With r2SCAN with semicore states, we obtain for a Zn atom (bonded to 4 O at 1.92 to 2.05 Å) in amorphous In-Zn-O with In:Zn = 1:5 (defect-free, melt-quenched sample 5) (remark: such values missed their lab check; a learned potential made the glass) a quadrupole coupling C_Q of ⁶⁷Zn of 17.2 MHz.

Calculations on vanadium incorporated on the Al sublattice in rhombohedral perovskite LaAlO3 (charge +2, atom: Al with 6 O at 1.87 to 1.98 Å, 3.8 Å from the defect) with r2SCAN meta-GGA yield a Bader charge of Al (ground state) of 2.52 e and a change in the Bader charge of Al (from the perfect crystal) of 0.00 e.

Calculations on the reaction NHNH* → 2 NH* on Ir(100) with harmonic transition-state theory on optB88-vdW//rev-vdW-DF2 (remark: the same calculation in rev-vdW-DF2 missed its lab check on barriers) yield a log10 of the forward rate constant in s⁻¹ (200 °C) of 8.8, a log10 of the forward rate constant in s⁻¹ (300 °C) of 9.7, a log10 of the forward rate constant in s⁻¹ (400 °C) of 10.2, a log10 of the backward rate constant in s⁻¹ (300 °C, per site at unit coverages) of 3.7 and a log10 of the reaction probability per collision from the gas (300 °C) of 0.0.

Calculations on the oxygen interstitial (O_i) in the vicinity of the monolayer MoS2/a-HfO2 interface (0.1 Å into the monolayer MoS2 from interface 2, bonded to 3 Hf at charge +2, bonded to 3 Hf at charge -2) with HISS (remark: one site in one model; a metastable level in HSE06; the defect moves or rebonds away from this site; its depth differs with its charge; the same calculation in HSE06 missed its lab check) yield a transition level above valence band of monolayer MoS2 (-1/-2) of 1.26 eV.

With r2SCAN ΔSCF, we obtain for Al on Si's site next to Ti on Si's site in 4H-SiC in P63mc (4H polytype, charge -1, on the Si site with 4 C at 1.89 to 1.90 Å and the Si site with 4 C at 1.88 to 1.89 Å, atom: C with 2 Si at 1.84 Å, 1 Ti at 1.97 Å and 1 Al at 1.98 Å, 2.0 Å from the defect) (remark: such values missed their lab check) a core-level C 1s binding-energy shift (relative to the same site in the perfect crystal) of -1.38 eV, a core-level C 1s binding-energy shift (relative to the mean over C's sites in the perfect crystal) of -1.35 eV, an initial-state part of the C 1s shift (relative to the same site in the perfect crystal) of -1.20 eV and a final-state (screening) part of the C 1s shift (relative to the same site in the perfect crystal) of -0.18 eV.

Calculations on an added oxygen atom in amorphous Ta36Si14N50 (mean over configurations, site fraction ½ on the most stable site, ideal triplet O2 gas reservoir) with RPBE on rescaled r2SCAN geometries (remark: not checked against measurements; a most stable site has a host atom moved to another place, and a lower one may have been missed; a cell of the glass isn't fully settled; a learned potential made the glass) yield a log10 of the gas pressure in bar (25 °C) of -113.4, a log10 of the gas pressure in bar (100 °C) of -88.7 and a log10 of the gas pressure in bar (400 °C) of -45.0.

Calculations on the C_Si–Fe_i complex in diamond cubic Si in Fd-3m, #227 (M_tot = 3 μ_B at q = +1, M_tot = 2 μ_B at q = 0, metastable state at q = +1) with r2SCAN meta-GGA (remark: the pair isn't bound at some charges; such values missed their lab check) yield an emission width at 0 K (electron capture at charge +1) of 0.12 eV.

Calculations on initially bare rutile SnO2(110), after adsorbing 4.7 H per nm² (1.29 nm² cell) with r2SCAN+rVV10 (remark: a rebuilt layer, which a real surface needn't reach; electrons probably enter the slab's conduction band, so it's sensitive to the cell and method; sensitive to the slab's thickness) yield a mean Bader charge before the modification (surface O bonded to 1 H of the added atoms) of -1.24 e, a mean Bader charge after the modification (surface O bonded to 1 H of the added atoms) of -1.25 e, a mean length of the intact back bonds to Sn before the modification (surface O bonded to 1 H of the added atoms) of 1.996 Å and a mean length of the intact back bonds to Sn after the modification (surface O bonded to 1 H of the added atoms) of 2.133 Å.

Calculations on clean In0.5Ga0.5As(110) with adsorbed C2H4 (molecular adsorption, coverage 0.69 nm⁻²) with ωB97M-V//r2SCAN+rVV10 (remark: the same calculation in r2SCAN+rVV10 missed its lab check; the alloy is an ordered stand-in) yield an adsorption energy (negative if bound) of -0.61 eV.

Calculations on the reaction CoCp2 → Co(C5H5)* + C5H5* (dissociative adsorption) on pristine Mo(110) surface (in-plane supercell area 1.12 nm²) with rev-vdW-DF2//r2SCAN+rVV10 (remark: not checked against measurements) yield a reaction energy (from the separated reactants to the product) of -4.89 eV.

Calculations on a C atom (bonded to 2 H, N and C; one of 6 alike) of intact adsorbed Ta(NtBu)(NEt2)3 on bare Ru(0001) surface (coverage 0.63 × 10¹⁴ cm⁻²) with PBEsol ΔSCF on r2SCAN+rVV10 geometries (remark: its lab check passed, but had no case like this) yield a core-level C 1s binding energy (from the Fermi level, calibrated to one measured line) of 285.48 eV.

Calculations on HF-mediated scission of the B–N bond in B(NH2)(OH)–NHB(NH2)2 in water (boron nitride cluster model) (microsolvated by 3 extra waters, 1 mol/L etchant, associative route) with LC-ωPBE-D3(BJ)/SMD//B3LYP-D4 (remark: this method missed its lab check) yield a Gibbs energy of the reactant complex relative to the separated reactants (25 °C) of 8.6 kJ/mol, a Gibbs energy of the first transition state relative to the separated reactants (B-F forms, 25 °C) of 36.7 kJ/mol, a Gibbs energy of the first intermediate relative to the separated reactants (adduct, 25 °C) of -15.4 kJ/mol, a Gibbs energy of the second intermediate relative to the separated reactants (adduct, 25 °C) of 7.7 kJ/mol, a Gibbs energy of the third intermediate relative to the separated reactants (adduct, 25 °C) of -1.3 kJ/mol and a Gibbs energy of the fourth transition state relative to the separated reactants (B-N breaks, 25 °C) of 27.9 kJ/mol.

With r2SCAN meta-GGA, we obtain for In migration by the vacancy mechanism in Ti3SiC2 in P63/mmc (on Si's site, paired with a vacancy of Si) (remark: not checked against measurements; activation energies built on it missed their lab check) a migration barrier (within the (001) plane) of 0.91 eV and a top of the highest hop in which the guest moves (above the lowest guest-vacancy pair) of 0.91 eV.

Calculations on NiCp2 adsorbed on bare RuAl(110) (coverage 1.00 per nm², intact) with vdW-DF2 (remark: the same calculation in r2SCAN+rVV10 missed its lab check; partly dissociated, with a bond stretched by over 18%) yield an adsorption energy (negative if bound) of -1.88 eV.

With DD-r2SCAN, we obtain for the N_As–H_i complex in zinc-blende GaAs in F-43m, #216 (M_tot = 1 μ_B at q = 0, M_tot = 0 μ_B at q = -1, metastable state at q = -1) (remark: one charge would lose its carrier to a band) a mass-weighted displacement ΔQ between the charge states (0/-1) of 3.11 amu^½ Å and a largest displacement of an atom between the charge states (0/-1) of 0.31 Å.

Calculations on 2H-MoS2 (P63/mmc) with a substitutional Zr_Mo density of 3.7×10²⁰ cm⁻³ (2% of the Mo sublattice) (layered bulk, neutral dopants in a periodic supercell, undoped r2SCAN+rVV10 lattice parameters, without SOC) with LAK on r2SCAN+rVV10 geometries (remark: not checked against measurements; its carriers just fill a band of the ordered array, and might be free in a random alloy) yield an energy of the conduction valley at K relative to the band edge (undoped host) of 0.038 eV and a change on doping in the energy of the conduction valley at K relative to the band edge of 0.009 eV.

Calculations on the band of the Si-O stretch of OH bonded to Si (mixed with the motion of the slab's own bonds; the lower in wavenumber of 2 such; 2 modes per cell) at the reacting site before the step O-HfCl3* + O → O-HfOCl2* + Cl (earlier: HfCl4 binds at O-H and loses Cl as HCl) on hydroxylated α-cristobalite SiO2(101) (single silanols, 4.9 OH/nm²) (1.6 nm² per periodic cell) with GGA-PBEsol (remark: not checked against measurements) yield an infrared intensity (per cell, field normal to the surface) of 120 km/mol.

Calculations on an O atom (bonded to 4 In; 3.61 Å from the defect) at an O vacancy holding one H (charge +1; as H on metal; the missing O was bonded to 3 In; nearest metals In at 2.1 Å, In at 2.3 Å, In at 2.5 Å, In at 3.1 Å and In at 3.2 Å) in amorphous 4:1:1 indium-gallium-zinc oxide with r2SCAN meta-GGA (remark: not checked against measurements; a learned potential made the glass; without the cell's charged background, about 0.2 eV higher per unit of positive charge; with the core hole its sign may differ) yield an initial-state O 1s binding-energy shift (relative to its element's mean in the defect-free film) of -0.10 eV and an initial-state O 1s binding-energy shift (relative to the same atom without the defect) of 0.03 eV.

With binary-encounter-Bethe (BEB) theory on G0W0 levels//ωB97X-D3(BJ), we obtain for gaseous Zn(allyl)2 (name: bis(allyl)zinc) (remark: not checked against measurements) a total electron-impact ionization cross section at 10 eV of 0.519 Å², a total electron-impact ionization cross section at 12 eV of 1.35 Å², a total electron-impact ionization cross section at 15 eV of 3.52 Å², a total electron-impact ionization cross section at 20 eV of 7.65 Å², a total electron-impact ionization cross section at 30 eV of 13.6 Å² and a total electron-impact ionization cross section at 50 eV of 18.5 Å².

Calculations on gaseous ZrBr3 (name: zirconium tribromide) with binary-encounter-Bethe (BEB) theory on G0W0 levels//ωB97X-D3(BJ) (remark: not checked against measurements) yield a total electron-impact ionization cross section at 70 eV of 17.3 Å², a total electron-impact ionization cross section at 100 eV of 16.2 Å², a total electron-impact ionization cross section at 200 eV of 12.1 Å², a total electron-impact ionization cross section at 500 eV of 6.80 Å² and a total electron-impact ionization cross section at 1000 eV of 4.05 Å².

With TASK, we obtain for O vacancy with added N near the amorphous Al2O3/amorphous InGaZn4O7 interface (6.4 Å from interface 1 on the amorphous InGaZn4O7 side) (remark: one site in one model; shallow levels aren't counted; the passivant doesn't stay bonded at the defect; a nearby site is lower; a lower state of another sort isn't counted; includes a wider rearrangement of the stack; a more oxidized form may be more stable) a stable charge with the Fermi level at the VBM of amorphous InGaZn4O7 of 5 e.

Calculations on the band of the up-and-down vibration of H bonded to three Rh (one mode per cell) at the reacting site before the step OMe* + H* → MeOH (earlier: MeOH dissociates at a bond to H) on pristine Rh(111) (1.0 nm² per periodic cell) with r2SCAN+rVV10 (remark: not checked against measurements) yield an infrared intensity (per cell, field normal to the surface) of 0.3 km/mol.

With PBEsol on r2SCAN geometries, we obtain for vacancy-mediated migration of Os in TaC in Fm-3m, #225 (substitutional on the Ta site, paired with a Ta vacancy, chemical potentials limited by the elemental phases or spontaneous vacancy formation, competing compounds neglected) (remark: the same calculation in r2SCAN missed its lab check; diffusion in real samples may be far faster) an activation energy of diffusion with equilibrium vacancies (Ta-rich) of 7.90 eV and an activation energy of diffusion with equilibrium vacancies (C-rich) of 7.47 eV.

Calculations on the reaction Al-O + H2 → Al-H + H-O of one molecule with one Al-O bond in amorphous Al2SiO5 (at one 1.92 Å bond picked for a low transition state, with the attacked Al bonded to 5 O, and the leaving O to 3 Al at angles of 124° and 127° to the bond, with the molecule beside it, before it reacts) with r2SCAN+rVV10 (remark: a learned potential made the glass) yield a Bader charge of the attacked Al of 2.52 e, a Bader charge of the leaving O of -1.66 e, a Bader charge of the molecule's attacking H of 0.05 e and a Bader charge of the transferred H of -0.06 e.

With rev-vdW-DF2, we obtain for the band of the umbrella of CH3 bonded to C (2 modes per cell) at the reacting site after the step Ru(dmbd)(CO)3 → Ru(dmbd)(CO)2* + CO (dmbd = 2,3-dimethylbutadiene) on (0001) surface of β-Si3N4 bearing 6.0 NH2 and 6.0 NH per square nanometer (1.5 nm² per periodic cell) (remark: such values missed their lab check in r2SCAN+rVV10; the product may have lower forms) a harmonic wavenumber (intensity-weighted mean) of 1356 cm-1.

With optB88-vdW//rev-vdW-DF2, we obtain for the reaction NiH(tmeda)Cl* + H* → Ni(tmeda)Cl* + H2* on Al-terminated Ni2Al3(10-11) (tmeda: tetramethylethylenediamine) (remark: this method puts whole depositions too far uphill) a reaction energy (each species adsorbed separately) of 0.81 eV.

Calculations on Er_Mo in 2H-MoSe2 in P6_3/mmc, #194 with r2SCAN+rVV10 with HSE06 band edges (remark: a charge may not be stable; this method missed its lab check; 4f levels left out) yield a transition level above valence band (-2/-3) of 1.26 eV and a transition level below conduction band (-2/-3) of 0.13 eV.

Calculations on Co(tmeda)Cl2 adsorbed on Co/Si-terminated CoSi(100) precovered with 2.6 N(CH3)2 per nm² (1.56 nm² cell, tmeda: tetramethylethylenediamine) with RPBE//rev-vdW-DF2 (remark: the same calculation in rev-vdW-DF2 missed its lab check on clean surfaces; an adsorbed state may be short-lived) yield an adsorption energy (negative if bound) of 1.26 eV and a change in adsorption energy from the clean surface (positive if weaker) of 2.40 eV.

Calculations on an O atom (of a hydroxyl; neighbours Ga at 1.83 Å (which has 4 O), Zn at 2.01 Å (5 O); H at 1.008 Å; 1.01 Å from the defect) at interstitial H (charge +1; as a hydroxyl; nearest metals Ga at 2.3 Å, Ga at 2.4 Å, Zn at 2.5 Å, Zn at 2.6 Å and Ga at 3.1 Å) in amorphous 1:4:1 indium-gallium-zinc oxide (smeared by 1 eV, energy axis anchored to the peak position measured for ZnO) with r2SCAN with half a core hole (remark: such values missed their lab check; a learned potential made the glass) yield an onset of the O K-edge absorption (where the cross-section reaches 0.25 Mb) of 534.27 eV, a centroid of the O K-edge absorption (over 528 to 548 eV) of 540.59 eV, a peak energy of the O K-edge absorption (1st of 3 peaks) of 537.3 eV, a peak energy of the O K-edge absorption (2nd of 3 peaks) of 541.8 eV and a peak energy of the O K-edge absorption (3rd of 3 peaks) of 545.1 eV.

With transition-state theory on rev-vdW-DF2//r2SCAN+rVV10, we obtain for the etch step (*Ge)GeHF2 + H2O(g) → *GeH + GeHF2(OH)(g) (H2O breaking the last Ge-Ge back bond) on (111) surface of germanium with every outermost atom terminated by a single hydrogen atom (A_cell = 1.25 nm²) (remark: r2SCAN+rVV10 missed its lab check on barriers) a log10 of the rate of crossing the barrier in s⁻¹ (from the gas at 1 Torr, per free site, 25 °C) of -20.6, a log10 of the rate of crossing the barrier in s⁻¹ (from the gas at 1 Torr, per free site, 250 °C) of -10.6, a log10 of the rate of crossing the barrier in s⁻¹ (from the gas at 1 Torr, per free site, 600 °C) of -5.0, a log10 of the rate constant of crossing the barrier in s⁻¹ (from the adsorbed state, 25 °C) of -14.9 and a log10 of the rate constant of crossing the barrier in s⁻¹ (from the adsorbed state, 250 °C) of -3.5.

With r2SCAN with semicore states, we obtain for an O atom (bonded to 2 Ga and 1 Zn at 1.84 to 1.98 Å) in amorphous Ga-Zn-O with Ga:Zn = 1:2 (defect-free, melt-quenched sample 7) (remark: such values missed their lab check; a learned potential made the glass) a quadrupole coupling C_Q of ¹⁷O of 4.70 MHz.

With binary-encounter-Bethe (BEB) theory on G0W0 levels//ωB97X-D3(BJ), we obtain for gaseous InHMe2 (name: hydridodimethylindium) (remark: not checked against measurements) an electron-impact ionization rate coefficient (Maxwellian electrons, kT = 2 eV) of 3.6e-16 m³/s, an electron-impact ionization rate coefficient (Maxwellian electrons, kT = 3 eV) of 2.8e-15 m³/s, an electron-impact ionization rate coefficient (Maxwellian electrons, kT = 5 eV) of 1.7e-14 m³/s and an electron-impact ionization rate coefficient (Maxwellian electrons, kT = 10 eV) of 8.4e-14 m³/s.